| Crystal | Space group | Case | Method | Remark | Result | expt. |
|---|---|---|---|---|---|---|
| Zn$_{3}$Rh$_{4}$Sb | I4/mmm | - | MS0 | - | average DOS within approximately ±0.2 eV of the Fermi level 0.213 states/eV per atom | - |
| PtCaP (110) surface | Pmc2$_{1}$ | slab thickness = 11.5 Å | r2SCAN | - | nearest-neighbor distance averaged over all atoms 2.470 angstrom; film thickness (nucleus to nucleus) 10.20 angstrom; minimum interatomic distance 2.222 angstrom | - |
| V2WMo2 | R-3m | (10-11) surface, 10.8 Å film | HSE06 | - | work function Φ 3.50 eV | - |
| magnesium orthosilicate | Cmc2$_{1}$ | Cd$_{Mg}$ center (4-fold site), 1/20 substitution | HSE06 | - | a-axis length 2.772 angstrom; b lattice parameter 9.421 angstrom; lattice parameter c 9.400 angstrom; relative change in volume per atom 1.445 % | - |
| SnCoMg | P4/nmm | - | r2SCAN | doubtful | cell volume per atom 18.4 Å3/atom | - |
| rock-salt tantalum carbide | - | Zr$_{Ta}$ center, 1/27 substitution | HSE06 | doubtful: the cell isn't fully relaxed | average DOS within approximately ±0.4 eV of the Fermi level 0.250 states/eV per atom | - |
| La9ScSn2 | P4/mmm | Al substituting for Sn, 1 in 4 | HSE06 | - | average DOS within approximately ±0.4 eV of the Fermi level 1.052 states/eV per atom | - |
| RbKMg2Bi2 | P4mm | - | PET-OMAD-S (machine-learned potential) | - | bulk modulus K 19 GPa | - |
| tungsten dioxide (111) surface | Fm$\bar{3}$m | slab thickness = 14.1 Å | LDA | doubtful: it includes the strain energy of another functional's geometry | surface energy γ 1.38 J/m2 | - |
| Zn$_{2}$PdNb (110) surface | P4/mmm | slab thickness = 4.1 Å | PBEsol | doubtful | average DOS within approximately ±0.2 eV of the Fermi level 0.681 states/eV per atom | - |
| Zr3Co2Ga4 | P-6 | neutral Co-on-Ga antisite (9-fold site), 27-atom cell, from the pure elements | HSE06 | doubtful: it includes the strain energy of another functional's geometry | defect formation enthalpy ΔH$_{f}$ 1.88 eV | - |
| pyrite-type rhodium dioxide (001) surface | - | slab thickness = 14.4 Å | PBEsol | - | surface energy γ 1.81 J/m2 | - |
| A15 V3Sn | Pm-3n | Mo substituting for V, 8.33% Mo | r2SCAN | - | a-axis length 4.948 angstrom; ⟨d⟩ from the doped site to its 14 NNs 2.877 angstrom; relative change in volume per atom 0.762 % | - |
| SnCdK$_{2}$S$_{4}$ (001) surface | I$\bar{4}$2m | slab thickness = 10.1 Å | HSE06 | - | calculated energy band gap 0.95 eV | bulk SnCdK2S4 (monoclinic): band gap 2.2 eV |
| ceria (CeO2) | Fm-3m | Hf substituting for Ce, 1 in 8 | RS-DDH | - | calculated largest gap near E$_{F}$ 3.410 eV; calculated E$_{LUMO}$ − E$_{HOMO}$ 3.410 eV | undoped CeO2 (Fm-3m): band gap 3.2 eV (bulk) |
| Pd3Pt2NiGe3 | Pm | Zn substituting for Pt (4-fold site), 1 in 8 | r2SCAN | - | average DOS within approximately ±0.4 eV of the Fermi level 0.203 states/eV per atom | - |